Calculated properties

crystal  space group  system  theory  remark  formation energy [eV]
YCu$_{6}$Ge$_{2}$  #123  neutral vacant copper site ($\mathrm{Va_{Cu}}$) (6-fold site), 36-atom supercell, referenced to the pure elements  r²SCAN  -  0.7
ordered Ga$_{0.5}$Al$_{0.5}$Sb  #160  neutral vacant aluminum site ($\mathrm{Va_{Al}}$) (site 2 of 2), 32-atom supercell, referenced to the pure elements  r2SCAN+SOC  doubtful: it includes the strain energy of another functional's geometry  2.6
La$_{5}$Si$_{2}$Te  #69  neutral vacant tellurium site ($\mathrm{Va_{Te}}$), 32-atom supercell, referenced to the pure elements  PBEsol+D3(BJ)  doubtful: it includes the strain energy of another functional's geometry  4.6
MgCdZn$_{2}$Te$_{4}$  #160  neutral cadmium-on-zinc antisite ($\mathrm{Cd_{Zn}}$) (site 1 of 2), 32-atom supercell, referenced to the pure elements  r²SCAN  -  0.0
HfSn$_{3}$S$_{6}$Se$_{2}$  #156  neutral sulfur-on-tin antisite ($\mathrm{S_{Sn}}$) (site 3 of 3), 36-atom supercell, referenced to the pure elements  LDA  doubtful: it includes the strain energy of another functional's geometry  2.3
Hf2ZrSiC4  P3m1  neutral Hf-on-Zr antisite, 32-atom cell, from the pure elements  r²SCAN  -  -0.2
Ni$_{3}$AuO  #221  neutral vacant gold site ($\mathrm{Va_{Au}}$), 35-atom supercell, referenced to the pure elements  GGA-PBEsol  -  1.8
La2Ni2Sn  P4/mbm  neutral La vacancy, 30-atom cell, from the pure elements  MS-B86bl  doubtful: it includes the strain energy of another functional's geometry  3.6